DFT results

r2SCAN+rVV10 run on amorphous HfO₂ surface bearing 6.7 OH groups per nm², reaction C3H3N2* + H* → imidazole at a full inhibitor layer of imidazole (bound by imidazole + OH* → C3H3N2* + H2O; 3.3 per nm²), slab cell with a surface area of 1.19 nm² (remark: this method missed its lab check on layers' densities and losses; one patch of a glass that a learned potential made) finished: activation barrier = 0.13 eV
r2SCAN+rVV10 run on bare W(110) surface, reaction Hf(NMe2)4 → C8H23HfN4* + H* (by C-H scission; Hf(NMe2)4 = tetrakis(dimethylamido)hafnium) at a full inhibitor layer of dichlorodimethylsilane (bound by SiMe2Cl2 → SiC2H6* + 2 Cl*; 2.0 per nm²), slab cell with a surface area of 1.48 nm² (remark: the inhibitors move aside, over an unknown barrier) finished: Bader charge of the reacting W atom at the transition state = 0.25 e, Bader charge of the reacting C atom at the transition state = 0.35 e, Bader charge of the reacting H atom at the transition state = -0.26 e
optB88-vdW//r2SCAN+rVV10 run on bare Cu(100), reaction HfCp(NMe2)3 → Hf(NMe2)3* + C5H5* (HfCp(NMe2)3 = (cyclopentadienyl)tris(dimethylamido)hafnium), 1.01 nm² cell (remark: r2SCAN+rVV10 missed its lab check on barriers; a higher saddle may lie on the way) finished: transition-state energy (relative to the separated reactants) = -0.56 eV
transition-state theory on rev-vdW-DF2//r2SCAN+rVV10 run on Ru(0001) with a (2×2) overlayer of 0.25 ML O in hcp hollow sites, reaction O-[C3H9Si]* + Hf(NMe2)4 → O-Hf(NMe2)3* + [C3H9Si]NMe2 (Hf(NMe2)4 = tetrakis(dimethylamido)hafnium) at a full inhibitor layer of (dimethylamino)trimethylsilane (bound by SiMe3(NMe2) → SiC3H9* + C2H6N*; 1.1 per nm²), A = 1.76 nm², P = 10 Pa (remark: not checked against measurements; the separated products may be too high; with estimated vibrations) finished: Arrhenius activation energy of desorption of the gaseous product (250 °C) = 1.28 eV, log10 of the rate constant of desorption of the gaseous product in s⁻¹ (250 °C) = 7.5
transition-state theory on r2SCAN+rVV10 run on pristine TiN(100), reaction Mo(CO)6 → Mo(CO)5* + CO* at a full inhibitor layer of trimethoxy(phenyl)silane (bound by SiPh(OMe)3 → SiC8H11O2* + CH3O*; 1.1 per nm²), A = 1.78 nm², P = 10 Pa (remark: not checked against measurements; from a constrained structure, not a true saddle; the product can fall back, so it assumes a further step that takes 1 s; with estimated vibrations) finished: log10 of the net rate per site in s⁻¹, ignoring competing reactions (250 °C) = 3.7, log10 of the net rate per site in s⁻¹, ignoring competing reactions (350 °C) = 0.8
transition-state theory on rev-vdW-DF2//r2SCAN+rVV10 run on amorphous SiO2 with 4.1 OH per nm², tricarbonyl(trimethylenemethane)ruthenium adsorbed on a full inhibitor layer of phenylphosphonic acid (bound by PhPO3H2 + OH* → PC6H6O3* + H2O; 3.4 per nm²), less one molecule per cell,, 1.45 nm² cell (remark: not checked against measurements; one patch of a glass that a learned potential made; the slab has a lower form; with estimated vibrations) finished: Arrhenius activation energy of molecular desorption (250 °C) = 0.63 eV, log10 of the rate constant of molecular desorption in s⁻¹ (150 °C) = 10.1, log10 of the rate constant of molecular desorption in s⁻¹ (250 °C) = 11.5, log10 of the rate constant of molecular desorption in s⁻¹ (350 °C) = 12.5